PBEsol gives U2OsC2 (I4/mmm) (+1.2% biaxial strain in the (001) plane) a strain normal to the (001) plane of -0.630 %.
PBEsol gives Mg₂Sc₂O₅ (P6₃/mmc) (-4.5% uniaxial strain along [1-100]) a volume of 12.0 Å³/atom.
r²SCAN gives MgPt₂ (Pnma) an energy of formation of -0.70 eV/atom.
vdW-DF-cx predicts that Sn₂HgSeTe₂ (Imm2) has a density of states within about 0.2 eV of the Fermi level of 0.329 states/eV per atom.
PBEsol predicts that Ba₂CoB₂O₆ (R3̄m) (+2.4% biaxial strain in the (0001) plane) (remark: doubtful: the average over energy may be far from the value at the Fermi level itself, and can even change the other way) has a density of states within about 0.4 eV of the Fermi level of 0.328 states/eV per atom.
PBEsol predicts that Ti₂HfIr₂CoAl₂ (P4̄m2) has a density of states within about 0.2 eV of the Fermi level of 0.688 states/eV per atom, a shear modulus (Hill average) of 62.91 GPa, a Young's modulus (Hill average) of 169.9 GPa, an elastic constant C11 of 272.1 GPa, an elastic constant C12 of 139.4 GPa and an elastic constant C13 of 174.8 GPa.
r²SCAN predicts that Sc₆ZrSnO₂ (Cm) has a bulk modulus of 89 GPa.
PET-OMAD-S (machine-learned potential) gives MgHg₄SeTe₄ (Imm2) a volume of 33.2 Å³/atom.
mTASK predicts that BaAl₂ZrO₆ (R32) has a calculated band gap of 4.32 eV.
PBE0 gives ZnSiSbAs (I2₁2₁2₁) a calculated band gap of 1.63 eV.
r²SCAN gives MgBeGe₂P₄ (I4̄) an elastic constant C13 of 58.86 GPa, an elastic constant C33 of 129.6 GPa, an elastic constant C44 of 61.67 GPa, a Poisson's ratio (Hill average) of 0.251, a longitudinal speed of sound in a polycrystal of 6.739 km/s and a transverse speed of sound in a polycrystal of 3.884 km/s.
PET-OMAD-S (machine-learned potential) predicts that NbMoAgAl₅ (Pmm2) has a bulk modulus of 129 GPa.